zinc indium tin phosphide ZnIn₂SnP₄ [No. 121], (1 1 0) surface plane, outermost layer ZnSnP₂, subsurface P, from the bulk band edges by DFT (r2SCAN) => electron affinity 4.38 eV
strontium aluminum niobium oxide Sr₄AlNbO₈ [No. 14], praseodymium-on-strontium substitution, site 4e at 0.21 0.22 0.55 by hybrid DFT (HSE06) (remark: further charges may be stable; 4f levels left out) => transition level above valence band (+1/0) 4.14 eV, transition level below conduction band (+1/0) 0.47 eV
(1 0 1̄) pseudowollastonite-type strontium metasilicate surface, outermost layer O, subsurface Sr by DFT (r2SCAN) => surface energy 0.73 J/m2
potassium hexanitroruthenate(II) [No. 148], (0001) surface plane, outermost layer K, subsurface 3 O by DFT (r2SCAN) => tensile surface stress averaged over directions -0.1 N/m
wurtzite aluminum arsenide, beryllium-on-aluminum substitution by hybrid DFT (HSE06) => transition level above valence band (0/-1) 0.09 eV, transition level below conduction band (0/-1) 2.30 eV
(0001) niobium arsenide surface [No. 187], outermost layer half a layer of As, subsurface Nb by DFT (r2SCAN) => surface energy 2.48 J/m2
(0 1 0) strontium gallate surface [No. 14], outermost layer O, subsurface 2 O by DFT (r2SCAN) => surface energy 1.31 J/m2
(112̄0) Chevrel-phase YMo₆Se₈ surface, outermost layer half a layer of Se, subsurface half a layer of Se and Mo by DFT (r2SCAN) => surface energy 0.44 J/m2
magnesium nickel tin oxide MgNiSnO₄ [No. 74], (1 1 0) surface plane, outermost layer half a layer of Mg, subsurface NiSnO₄, from the bulk band edges by hybrid DFT (HSE06) => electron affinity 3.10 eV
monoclinic gallium oxide, titanium-on-gallium substitution paired with a missing oxygen atom by hybrid DFT (HSE06) => metastable transition level above valence band (+3/+2) 2.87 eV, metastable transition level below conduction band (+3/+2) 1.31 eV, metastable transition level above valence band (+2/+1) 2.28 eV, metastable transition level below conduction band (+2/+1) 1.90 eV
BiAsTe₃ [No. 166], random substitutional alloy by hybrid DFT (HSE06) => theoretical band gap 0.84 eV
rubidium yttrium scandium telluride Rb₂YScTe₄ [No. 10], magnesium-on-yttrium substitution by hybrid DFT (HSE06) (remark: further charges may be stable) => transition level above valence band (0/-1) 0.04 eV, transition level below conduction band (0/-1) 1.72 eV